Calculations on WSi in P2_13, #198 (+4.5% [111] uniaxial strain, lateral dimensions fixed) with PET-MAD-S 1.6 (machine-learned potential) yield an energy relative to the unstrained cell of 34.28 meV/atom and a uniaxial stress, positive in tension of 16.68 GPa. With rev-vdW-DF2, we obtain for GeSb2SeTe3 in Pm, #6 ((001) biaxial strain, ε = -2%) an energy relative to the unstrained cell of 5.649 meV/atom and a mean in-plane stress, positive in tension of -1.529 GPa. With DFT (PBEsol), we obtain for Ga3B3As4Bi2 in P3m1, #156 (uniaxial strain ε = +4.5% along [11-20]) an energy relative to the unstrained cell of 14.89 meV/atom and a uniaxial stress, positive in tension of 5.095 GPa. Calculations on Sn3Se4 in C2/m, #12 ((001) biaxial strain, ε = -3%) with MACE-MPA-0 (machine-learned potential) yield an energy relative to the unstrained cell of 8.417 meV/atom and a mean in-plane stress, positive in tension of -1.524 GPa. With rev-vdW-DF2, we obtain for In3GaSe4 in P3m1 (-0.8% uniaxial strain along [11-20]) an energy relative to the unstrained cell of 0.356 meV/atom and a uniaxial stress, positive in tension of -0.469 GPa. With DFT (PBEsol), we obtain for Ba2NiPtRu2Ge4 in P-4m2, #115 ((001) biaxial strain, ε = +0.75%) (remark: doubtful) an energy relative to the unstrained cell of 0.912 meV/atom. With LDA+U, we obtain for B1 ZnO (+1.5% [001] uniaxial strain, lateral dimensions fixed) an energy relative to the unstrained cell of 1.411 meV/atom and a uniaxial stress, positive in tension of 4.180 GPa. Calculations on MgAl2O4 in R3m (-1.2% uniaxial strain along [11-20]) with DFT (r2SCAN) yield an energy relative to the unstrained cell of 1.259 meV/atom and a uniaxial stress, positive in tension of -3.590 GPa. Calculations on SC16 GaAs in Pa-3 (+1% uniaxial strain along [110]) with GFN1-xTB (tight binding) yield an energy relative to the unstrained cell of 0.556 meV/atom and a uniaxial stress, positive in tension of 0.790 GPa. Calculations on HT-TiPtGe (strained +1.5% in shear between [001] and [100]) with MACE-MPA-0 (machine-learned potential) yield an energy relative to the unstrained cell of 0.906 meV/atom and a shear stress of 1.217 GPa. With PET-OMAD-S+D3(BJ) (machine-learned potential), we obtain for C16H4Cl4N4 in P-1 (-0.5% biaxial strain in the (010) plane) (remark: doubtful: it relaxed to a cell whose proportions differ from the given one's by over 8%) an energy relative to the unstrained cell of 0.024 meV/atom and a mean in-plane stress, positive in tension of -0.028 GPa. Calculations on InSbSSe2 in P3m1, #156 (uniaxial strain ε = +0.5% along [11-20]) with DFT-LDA yield an energy relative to the unstrained cell of 0.094 meV/atom, a uniaxial stress, positive in tension of 0.356 GPa and a hole mass (harmonic mean over directions) of 0.469 m_e. With DFT (PBEsol), we obtain for Hf5Cd4Al in P4/mmm (+1% biaxial strain in the (001) plane) (remark: doubtful) an energy relative to the unstrained cell of 1.298 meV/atom. With MEAM (force field), we obtain for Co4Pd in I4/mmm (+0.75% biaxial strain in the (100) plane) an energy relative to the unstrained cell of 1.582 meV/atom and a mean in-plane stress, positive in tension of 2.831 GPa. With PET-OMat-S (machine-learned potential), we obtain for Sn2Si4GeC in Pm, #6 (strained +2.25% in shear between [001] and [010]) an energy relative to the unstrained cell of 1.306 meV/atom and a shear stress of 0.903 GPa. Calculations on Nb3Co2NiSi3 in P3m1, #156 (uniaxial strain ε = +2% along [0001]) with SevenNet-l3i5 (machine-learned potential) yield an energy relative to the unstrained cell of 1.074 meV/atom and a uniaxial stress, positive in tension of 1.177 GPa. Calculations on In2Al4As5Bi in P3m1 (-1.5% biaxial strain in the (0001) plane) with OFR2 yield an energy relative to the unstrained cell of 5.629 meV/atom and a mean in-plane stress, positive in tension of -2.145 GPa. With DFT (PBEsol), we obtain for ScAg2O4 in I41/a (+1% biaxial strain in the (001) plane) an energy relative to the unstrained cell of 1.654 meV/atom and a mean in-plane stress, positive in tension of 2.603 GPa. With EAM (force field), we obtain for Ag5Cu3 in Amm2, #38 (+1.6% [010] uniaxial strain, lateral dimensions fixed) an energy relative to the unstrained cell of 1.774 meV/atom and a uniaxial stress, positive in tension of 2.238 GPa. With SevenNet-0 (machine-learned potential), we obtain for CoNiW2P4 in P-3m1, #164 (strained +1.5% in shear between [0001] and [1-100]) an energy relative to the unstrained cell of 0.830 meV/atom and a shear stress of 1.318 GPa. With GAM, we obtain for stannite Cu2ZnGeSe4 (uniaxial strain ε = +2% along [110]) an energy relative to the unstrained cell of 1.760 meV/atom and a uniaxial stress, positive in tension of 1.256 GPa. Calculations on RhBiSe in P2_13, #198 (+3% biaxial (111) strain at constant perpendicular cell length) with SevenNet-l3i5 (machine-learned potential) yield an energy relative to the unstrained cell of 25.01 meV/atom and a mean in-plane stress, positive in tension of 5.752 GPa. With DFT (PBEsol), we obtain for Pt3HgIn2 in P4/mmm, #123 ((001) biaxial strain, ε = +3%) (remark: doubtful) an energy relative to the unstrained cell of 2.961 meV/atom. With PET-OMat-S (machine-learned potential), we obtain for Al4CO4 in Cmc21 (+2% biaxial strain in the (001) plane) an energy relative to the unstrained cell of 7.179 meV/atom and a mean in-plane stress, positive in tension of 4.465 GPa. Calculations on Ca8Co in Fm-3m, #225 (uniaxial strain ε = +0.75% along [110]) with DFT (r2SCAN) yield an energy relative to the unstrained cell of 0.213 meV/atom and a uniaxial stress, positive in tension of 0.216 GPa. Calculations on ScGa3Al3N7 in Cm, #8 (uniaxial strain ε = -3% along [010]) with MACE-MPA-0 (machine-learned potential) yield an energy relative to the unstrained cell of 8.318 meV/atom and a uniaxial stress, positive in tension of -7.825 GPa. With GFN1-xTB (tight binding), we obtain for ordered In0.6Al0.4P in R3m, #160 ((11-20) biaxial strain, ε = -1%) an energy relative to the unstrained cell of 1.802 meV/atom and a mean in-plane stress, positive in tension of -1.218 GPa. Calculations on Na2ThSb2 in P-3m1, #164 (strained +0.75% in shear between [1-100] and [11-20]) with SOGGA11 yield an energy relative to the unstrained cell of -0.608 meV/atom and a shear stress of 0.121 GPa. Calculations on Ag2ZnSiSe2Te2 in C2, #5 (uniaxial strain ε = +2% along [100]) with DFT (PBEsol) yield an energy relative to the unstrained cell of 1.269 meV/atom and a uniaxial stress, positive in tension of 0.831 GPa. With PET-OMat-S (machine-learned potential), we obtain for Nb2CrFe3 in P63/mmc (+1.2% uniaxial strain along [0001]) an energy relative to the unstrained cell of 1.127 meV/atom and a uniaxial stress, positive in tension of 2.221 GPa. Calculations on CsCl-type CoFe (+4.5% biaxial (110) strain at constant perpendicular cell length) with PET-OMat-S (machine-learned potential) yield an energy relative to the unstrained cell of 56.03 meV/atom and a mean in-plane stress, positive in tension of 15.90 GPa. With DFT-LDA, we obtain for CuGaSi2O6 in R3, #146 ((0001) biaxial strain, ε = -1%) an energy relative to the unstrained cell of 3.173 meV/atom and a mean in-plane stress, positive in tension of -5.504 GPa.